Calculated properties

compound & space group & case & method & remark & result \\
\hline
amorphous Al2O3 with 7.2 OH/nm² & - & pyrrole adsorbed, 1.11 nm² cell & r2SCAN+rVV10 & includes a surface proton's move; one patch of a glass that a learned potential made; the slab has a lower form & Δμz of the cell on adsorption, with z along the outward normal and positive meaning positive end outward -0.05 e Å; ZPE correction to the adsorption energy 0.05 eV; ΔS_ads^harm at 250 °C, 1 bar -160 J/(mol K) \\
MoSi2 & I4/mmm & randomly placed Si atoms on Mo sites, 3.2 per 100 lattice sites, or 10% of the Mo sites & GGA-PBEsol & - & g(EF), electronic density of states per atom at the Fermi level 0.24 states/(eV atom) \\